{"formula": "TiRh5As", "sg": "P4/mmm", "xc": "DFT-r2SCAN", "plasma frequency [eV]": 4.71, "rms Fermi velocity [×10⁵ m/s]": 4.74, "resistivity times mean free path [×10⁻¹⁶ Ω m²]": 11.3, "lowest plasma frequency [eV]": 4.43, "highest plasma frequency [eV]": 5.23, "resistivity times mean free path along best axis [×10⁻¹⁶ Ω m²]": 8.97}
{"formula": "In₅Bi₂", "sg": "C2/m, monoclinic", "xc": "r2SCAN+rVV10", "plasma frequency [eV]": 4.91, "rms Fermi velocity [×10⁵ m/s]": 7.65, "resistivity times mean free path [×10⁻¹⁶ Ω m²]": 16.7, "lowest plasma frequency [eV]": 4.59, "highest plasma frequency [eV]": 5.46, "resistivity times mean free path along best axis [×10⁻¹⁶ Ω m²]": 14.4}